r2SCAN predicts that monoclinic V4CrZrC2 (C2/m, no. 12) ((2,2) superlattice) has an average distance between Zr and its 15 nearest neighbours of 2.823 angstrom and an average distance between Cr and its 15 nearest neighbours of 2.707 angstrom.